ωB97M-V//ωB97X-D3(BJ) run on Pt(CO)(OH₂)⁻ formation from gaseous Pt(CO)₂(OH₂) by electron-induced dipolar dissociation with loss of CO⁺ (remark: not checked against measurements; unsure, as CCSD(T) disagrees) finished: Eth (thermochemical, 0 K) = 14.68 eV
r2SCAN+rVV10 run on β-Si3N4(0001) with 6.0 OH and 6.0 NH per nm², reaction Ru(tmm)(CO)3 → Ru(tmm)(CO)2* + CO (Ru(tmm)(CO)3 = tricarbonyl(trimethylenemethane)ruthenium) at a full inhibitor layer of bis(dimethylamino)dimethylsilane (bound by SiMe2(NMe2)2 + H* → SiC4H12N* + C2H7N; 2.0 per nm²), less one molecule per cell,, 1.50 nm² cell (remark: the reference layer relaxed to a lower form; the slab has a lower form) finished: Bader charge of the reacting O atom at the transition state = -1.47 e, Bader charge of the reacting Ru atom at the transition state = 0.89 e, Bader charge of the reacting C atom at the transition state = 1.13 e
optB88-vdW on rev-vdW-DF2 geometries run on unmodified molybdenum (110), ordered monolayer of the thiol C6H6S (R-SH → RS* + ½ H2, R = phenyl), 2-molecule cell, 4.77 molecules/nm² (remark: this kind of calculation missed its lab check; such changes were mostly too negative; noisy by about 0.05 eV) finished: change in work function after coating (Δφ) = -1.70 eV
ωB97M-V//ωB97X-D3(BJ) run on gas-phase electron-impact dissociative ionization e + MnCl(CO)₂ → MnCl(CO)⁺ + CO + 2e (remark: not checked against measurements) finished: Eth (thermochemical, 0 K) = 7.73 eV
transition-state theory on CCSD(T)//PBE0-D3(BJ) run on the gas-phase reaction HfCl3(NMe2) → HfHCl3 + MeN=CH2 (remark: not checked against measurements; the saddle lies below the separated products) finished: log10 of the high-pressure-limit unimolecular rate constant k∞ in s⁻¹ at 200 °C = -8.3, log10 of the high-pressure-limit unimolecular rate constant k∞ in s⁻¹ at 300 °C = -4.5, log10 of the high-pressure-limit unimolecular rate constant k∞ in s⁻¹ at 400 °C = -1.8
HSE06 ΔSCF on r2SCAN+rVV10 geometries run on SiO₂ (amorphous, Si-CH₃ coverage 4.1 nm⁻²), C atom (in a molecule with no bond to the surface; bonded to 2 H, O and C; one of 4 alike) of intact adsorbed Si(OEt)4, areal coverage of 0.69 per square nanometer (remark: its lab check passed, but had no case like this; one small patch, and a learned potential made the glass) finished: C 1s BE (vs. E_vac of the adsorbate-free surface, one-point calibration to experiment) = 291.02 eV
DFT (r2SCAN) run on Ge (space group No. 227), sheared along [001] on (110), cell otherwise free to relax finished: shortest Ge–Ge bond length at peak stress among bonds present in the unstrained crystal = 2.42 Å, longest Ge–Ge bond length at peak stress (bonds as defined in the unstrained crystal) = 2.72 Å
rev-vdW-DF2 run on the reaction SiHCH3* → SiCH3* + H* on Si-terminated CoSi2(111) (remark: this method missed its lab check; the barrier may be too low, as DFT didn't follow the whole path) finished: forward activation barrier from the adsorbed reactant = 0.82 eV
scalar-relativistic LDA run on isolated system of one neutral ruthenium atom and one neutral cesium atom, spin treatment: unrestricted, state: lowest found (remark: unlike r2SCAN's) finished: Nα − Nβ at R = 2.4 Å = 1
HSE06 on r2SCAN geometries run on glassy Ga₂O₃, Ga atom (neighbours O at 1.85, 1.87 and 1.87 Å; nearest metal Ga at 2.66 Å; 1.19 Å from the defect) with the most spin in its sphere at an O vacancy holding one H (charge 0; as H on metal; the missing O was bonded to 3 Ga; nearest metals Ga at 1.2 Å, Ga at 1.8 Å, Ga at 2.5 Å, Ga at 3.1 Å and Ga at 3.2 Å) (remark: not checked against measurements; a learned potential made the glass; this method's Ga and In couplings were 30 to 70% too small in two measured radicals; the isotropic part lacks core polarization; this form is never the stable one in HSE06) finished: isotropic hyperfine parameter for ⁶⁹Ga = 2330 MHz, ⁶⁹Ga hyperfine tensor eigenvalue closest to zero = 2245 MHz, principal value of A(⁶⁹Ga) with the second-largest magnitude = 2247 MHz, largest-magnitude principal value of the ⁶⁹Ga hyperfine tensor = 2497 MHz
DD-PBE0 on r2SCAN+rVV10 geometries run on rutile TiO₂ with 1 Ti replaced by La and 1 O by F in a supercell of 16 formula units, lowest-energy config. found, stress = 0, SG Cm (remark: not checked against measurements; the rutile cell is partly reconstructed; the rutile cell can't hold a distortion that may lower it) finished: calculated band gap Eg = 3.3 eV
r2SCAN+rVV10 run on t-HfO₂:La (P42/nmc) with 6.25% La on the cation sublattice and 1.56% charge-compensating V_O on the O sublattice, in-plane lattice fixed to the polar phase's (111) plane at +2% biaxial strain, most stable orientation of this phase, one Hf₃₀La₂O₆₃ special quasirandom structure (remark: this method missed its lab check; the tetragonal cell is distorted, and is tetragonal only on average) finished: direction-averaged clamped-strain static permittivity = 28.8, static permittivity normal to the film at fixed strain, with its fourfold axis at about 55° to the film's normal = 23.9, lowest principal clamped static permittivity ε^S = 21.3, intermediate principal clamped static permittivity ε^S = 27.7, largest principal static εr at constant strain = 37.4
transition-state theory on r2SCAN+rVV10 run on clean Si(001)-2x1, reaction Al (second layer) + Si (top layer) → Al (top layer) + Si (second layer) (direct exchange between the top two layers; the two bonded atoms swap places directly, with no adatom or vacancy to help), periodic surface cell, 2.36 nm² (remark: not checked against measurements) finished: log10(k/s⁻¹) at 400 °C = 2.4, log10(k/s⁻¹) at 600 °C = 5.0, log10(k/s⁻¹) at 800 °C = 6.6, log10(k/s⁻¹) at 1000 °C = 7.8
PBE0-D3(BJ) run on gas-phase reaction HfCl3(StBu) → HfCl3(SH) + Me2C=CH2 (remark: not checked against measurements) finished: ΔH_rxn at 298 K = 85.9 kJ/mol, reaction entropy at 298 K and 1 bar = 193 J/(mol K)
rev-vdW-DF2 run on surface reaction PF_ad → F_ad + P_ad on the mixed Ru–Si termination of RuSi(110) (structure type CsCl) finished: transition-state F–P bond length for the bond being broken = 1.86 Å, abs(ν_imag) at the TS, rigid slab = 110 cm⁻¹, net charge on the adsorbate at the saddle point (Bader partitioning) = -0.42 e, ZPE correction to the forward barrier = -0.04 eV
B3LYP-D4/C-PCM run on second intermediate in the aqueous cleavage of the Si-O bond of Si(CH2Cl)(OH)2-OSiH3 (a cluster model of a low-k film or a silane's monolayer) by water, 3 further explicit waters, in pure water, associative path; at this point: adduct finished: r(Si–O_leaving) = 1.952 Å
LAK on r2SCAN geometries run on non-crystalline In-Zn oxide of metal composition In:Zn = 1:1, Zn atom (neighbours O at 1.97, 2.02 and 2.03 Å; nearest metal Zn at 2.79 Å; 1.73 Å from the defect) with the most spin in its sphere at an O vacancy (charge +1; the missing O was bonded to 1 In and 2 Zn; nearest metals Zn at 1.7 Å, Zn at 2.0 Å, In at 2.4 Å, In at 3.4 Å and Zn at 3.6 Å) (remark: a learned potential made the glass; the structure isn't a minimum in HSE06; it may ionize in a larger cell; this form is never the stable one in HSE06) finished: s-projected atomic spin population (PAW sphere) = 0.088 electrons, spin-up minus spin-down p occupancy of the atom's PAW sphere = 0.067 electrons, d-orbital spin population in the atom's PAW sphere = -0.007 electrons
ωB97M-V//PBE0-D3(BJ) run on gas-phase reaction ReCp(vtms)(CO)2 → ReCp(vtms)(CO) + CO, vtms: vinyltrimethylsilane (remark: not checked against measurements) finished: DH_298 (bond dissociation enthalpy) = 204.3 kJ/mol, ΔGr at 298 K and 1 bar = 163 kJ/mol, ΔGr at 500 K and 1 bar = 133 kJ/mol, ΔGr at 700 K and 1 bar = 103 kJ/mol
optB88-vdW//rev-vdW-DF2 run on reaction Si3H8* → SiH3SiH2* + SiH3* on Mo/Si-terminated tetragonal MoSi2(110) (remark: not checked against measurements; an adsorbate has partly split) finished: ΔrE for separately adsorbed species = -0.11 eV
transition-state theory on rev-vdW-DF2//r2SCAN+rVV10 run on a-Al₂O₃ slab with 7.2 surface OH per nm², reaction O-H* + Mo(PhEt)2 → O-Mo(PhEt)(PhEt·H)* (Mo(PhEt)2 = bis(ethylbenzene)molybdenum) at a full inhibitor layer of acetylacetone (enol) (bound by Hacac + OH* → C5H7O2* + H2O; 3.6 per nm²), 1.11 nm² slab cell, gas phase at 10 Pa (remark: not checked against measurements; a higher saddle may lie on the way; crowded by its periodic images; one patch of a glass that a learned potential made; the product can fall back, so it assumes a further step that takes 1 s; the slab has a lower form; with estimated vibrations) finished: log10 of the net rate per site in s⁻¹ at 150 °C, for this reaction in the absence of competing ones = -51.0, log10 of the net rate per site in s⁻¹ at 250 °C, for this reaction in the absence of competing ones = -42.9, log10 of the net rate per site in s⁻¹ at 350 °C, for this reaction in the absence of competing ones = -38.6
LAK ΔSCF on r2SCAN geometries run on metal-insulator-metal stack of monoclinic (010) ZrO₂ with (001) TiN electrodes and an additional oxygen dose of 5.5 × 10¹⁴ atoms/cm², O atom (bonded to 1 Al at 2.00 Å and 5 Ti at 2.23 to 2.38 Å; bonded to the added Al; in the electrode's outer plane) at Al on N's site (2.0 Å into the monoclinic ZrO2(010) from the electrode's outer plane) in a stack (remark: atoms' shifts narrowly missed their lab check; one small model of the interface; includes a wider rearrangement of the stack; atoms move off their sites; the oxide's binding energies are probably too high) finished: O 1s BE (vs. EF, calibrated to one measured line) = 530.91 eV
unimolecular rate theory on r2SCAN-D4//PBE0-D3(BJ) run on gaseous NbCl3, 10 Pa in 100 Pa N₂ (remark: the same calculation in ωB97M-V missed its lab check on main-group rates) finished: log10 of the upper limit to the total single-step unimolecular decomposition rate in s⁻¹ at 100 °C = -45.0, log10 of the upper limit to the total single-step unimolecular decomposition rate in s⁻¹ at 200 °C = -32.8, log10 of the upper limit to the total single-step unimolecular decomposition rate in s⁻¹ at 300 °C = -24.9, log10 of the upper limit to the total single-step unimolecular decomposition rate in s⁻¹ at 400 °C = -19.4
DFT (r2SCAN) run on 4H-SiC (space group No. 186), Os_Si center, Si(k) site, total magnetization 2 μ_B (q = +2) and 1 μ_B (q = +1) (remark: such barriers missed their lab check, and real ones can be far lower) finished: classical barrier for hole capture at charge state +1 (configuration-coordinate diagram) = 0.01 eV, activation barrier for capture of a hole at charge +1, Marcus model = 0.01 eV
HSEsol run on fluorite CaF₂, Va_Ca-Hᵢ, global-minimum configuration found for each charge state (remark: not checked against measurements) finished: V_rel (q = 0) = 4.6 Å³
hybrid DFT (HSE06) run on Si-substituted polar orthorhombic HfO₂ (6.25% of cation sites) with plane-by-plane dopant filling of adjacent cation planes normal to the Pca2_1 c axis, Hf₃₀Si₂O₆₄ supercell, zero stress (remark: not checked against measurements; uncertain, as one strain is very soft) finished: Hill-averaged bulk modulus = 181 GPa, G_VRH = 86 GPa
CCSD(T)//ωB97X-D3(BJ) run on the gas-phase dissociative electron attachment e⁻ + Se(SiH3)Cl → Se(SiH3) + Cl⁻ (remark: not checked against measurements) finished: Eth (thermochemical, 0 K) = -1.02 eV
PBE0-D3(BJ)//ωB97X-D3(BJ) run on gaseous Ru(CO)4(PF3), name: tetracarbonyl(trifluorophosphine)ruthenium (remark: not checked against measurements) finished: vertical ionisation energy (VIE) = 8.54 eV, adiabatic IE = 7.59 eV, AEA = 0.93 eV, vertical electron detachment energy of the anion = 2.33 eV
hybrid DFT (HSE06) run on HfSiO₄ (space group No. 141), P_Hf center (remark: the host's gap may be too narrow; this method missed its lab check) finished: (−/+) thermodynamic transition level above the valence band edge = 2.80 eV, (−/+) thermodynamic transition level below the conduction band edge = 4.41 eV
DFT (LDA) run on (Ca, Hf) co-doped layered hexagonal Al₀.₇₅Sc₀.₂₅N with 2.08% Ca and 2.08% Hf on the cation sites, layers held flat, fully relaxed, single Al₃₄Sc₁₂HfCaN₄₈ SQS (remark: not checked against measurements) finished: total energy relative to the wurtzite structure = 65.4 meV per formula unit
r2SCAN + Landauer transport run on chlorine at the symmetric [1̄11] tilt boundary Σ7 (321) of fcc copper, on Cu sites, solute coverage 4.18 atoms/nm² (remark: this method missed its lab check on pure metals' clean boundaries; the solute changed the boundary's structure; may not be converged) finished: change in specific resistance relative to the clean grain boundary = 0.904 fΩ m², resistance-area product = 1.06 fΩ m², average probability of electron reflection = 54.8 %, Landauer conductance per unit cross-sectional area = 0.5169 ×10¹⁵ S/m²
PBEsol on r2SCAN+rVV10 geometries run on coherent rutile TiO₂/HfO₂ multilayer with periodic (100) stacking, cation planes per layer: 5/1, stress: 0, space group: P2, axes: ideal rutile (remark: this method missed its lab check; the rutile cell can't hold a distortion that may lower it) finished: high-frequency dielectric constant along a = 6.85, high-frequency relative permittivity ε∞ in the b direction = 6.93, c-axis electronic dielectric constant = 8.00
r2SCAN + T-matrix and Boltzmann transport run on diamond (C), Re_C center, charge state -1, free-carrier scattering neglected, defect concentration 1 × 10²⁰ cm⁻³ (remark: this method missed its lab check on dopants that give free carriers) finished: lattice thermal conductivity κL at 300 K in the mass-only approximation for defect scattering = 494 W m-1 K-1, phonon thermal conductivity at 300 K with defect-induced force-constant changes but no mass difference = 904 W m-1 K-1